Calculated properties

1. MoReS₃Se (Pmm2, #25), biaxial ε_∥ = -2.4%, (010) plane: optB88-vdW density of states within about 0.4 eV of the Fermi level 0.390 states/eV per atom
2. HfTiAl₃C₄ (P6̄m2, #187): PBEsol density of states within about 0.4 eV of the Fermi level 0.135 states/eV per atom
3. MnS2 (Pa-3): PBEsol density of states within about 0.4 eV of the Fermi level 0.636 states/eV per atom, spin polarisation near the Fermi level -94.54 %, largest spin moment on one atom 1.076 μB [measured: MnS2 (pyrite, Pa-3): ordered moment 5 μB (for Mn)]
4. TaWMo₄P₆ (Pmm2, #25), ε_biax = +1.6% in the (010) plane, all other strains zero: PBEsol density of states within about 0.4 eV of the Fermi level 0.430 states/eV per atom, energy relative to the unstrained cell 10.61 meV/atom, mean in-plane stress, positive in tension 7.264 GPa
5. W₂MoSe₉ (Cmmm, #65): LDA density of states within about 0.4 eV of the Fermi level 0.812 states/eV per atom
6. Pb8Sb4OH2 (I4/mmm), on the lattice of Ba8Sb4OH2: vdW-DF density of states within about 0.4 eV of the Fermi level 0.419 states/eV per atom
7. ZrNbCN (P4mm, #99), +3% uniaxial deformation along [001]: r2SCAN density of states within about 0.4 eV of the Fermi level 0.372 states/eV per atom, uniaxial stress, positive in tension 12.57 GPa
8. YZr₂Ni₃Al₃ (Imm2, #44), biaxial ε_∥ = -2.4%, (001) plane: PBE density of states within about 0.4 eV of the Fermi level 0.565 states/eV per atom, mean in-plane stress, positive in tension -5.327 GPa
9. NiSnBi2O8 (C2/m): LDA (remark: doubtful: a missing or small moment may come from starting with too little spin, or none) density of states within about 0.4 eV of the Fermi level 0.417 states/eV per atom
10. Ag₅CuSn₂ (P2₁/m, #11): r2SCAN density of states within about 0.4 eV of the Fermi level 0.242 states/eV per atom
11. CoAl2 (P-3m1), spins ferromagnetic: PBEsol density of states within about 0.4 eV of the Fermi level 0.625 states/eV per atom, spin polarisation near the Fermi level -8.41 %, largest spin moment on one atom 0.395 μB
12. ScTaAg₂Ga₂ (Pmc2₁, #26): LDA density of states within about 0.4 eV of the Fermi level 0.424 states/eV per atom
13. Ta3WMo4N4 (P4mm), +1.5% biaxial strain in the (001) plane: PBEsol density of states within about 0.4 eV of the Fermi level 0.331 states/eV per atom, energy relative to the unstrained cell 10.50 meV/atom, mean in-plane stress, positive in tension 9.367 GPa
14. TiNb3Ru8Al4 (R-3m), -1.2% biaxial strain in the (0001) plane: PBEsol density of states within about 0.4 eV of the Fermi level 0.276 states/eV per atom, energy relative to the unstrained cell 5.809 meV/atom, mean in-plane stress, positive in tension -5.235 GPa
15. Fe₅Co₆Pt₂Ni (P4mm, #99), +3% uniaxial deformation along [110]: PBEsol density of states within about 0.4 eV of the Fermi level 0.881 states/eV per atom, spin polarisation near the Fermi level -51.41 %, largest spin moment on one atom 2.730 μB, energy relative to the unstrained cell 7.161 meV/atom, uniaxial stress, positive in tension 6.899 GPa
16. TiWAlC (P6̄m2, #187), ordered P6̄m2 structure with 33% unlike-atom pairs: LDA density of states within about 0.4 eV of the Fermi level 0.477 states/eV per atom, energy relative to the P-3m1 order -67.57 meV/atom
17. ReSeO₆ (P6/mmm, #191), under 4.5 GPa: PBE (remark: doubtful) density of states within about 0.4 eV of the Fermi level 0.199 states/eV per atom
18. V₂WC₃ (P6̄2c, #190): rev-vdW-DF2 density of states within about 0.4 eV of the Fermi level 0.771 states/eV per atom
19. antiperovskite Cr₃PtN, spin polarisation off: PW91 density of states within about 0.4 eV of the Fermi level 1.314 states/eV per atom
20. FeSe (R3̄m, #166): LDA density of states within about 0.4 eV of the Fermi level 0.868 states/eV per atom, largest spin moment on one atom 2.612 μB
21. TaVN₂ (P6̄, #174), biaxial ε_∥ = +2%, (0001) plane: PBEsol density of states within about 0.4 eV of the Fermi level 0.244 states/eV per atom
22. HfTi₄NbC₆ (P3m1, #156): optB88-vdW density of states within about 0.4 eV of the Fermi level 0.217 states/eV per atom
23. epsilon-AuSn₂, ε_biax = +1.5% in the (001) plane, all other strains zero: PBE density of states within about 0.4 eV of the Fermi level 0.410 states/eV per atom, energy relative to the unstrained cell 5.038 meV/atom, mean in-plane stress, positive in tension 2.083 GPa
24. Pt₄Se₅Te₃ (P3m1, #156): r2SCAN density of states within about 0.4 eV of the Fermi level 0.294 states/eV per atom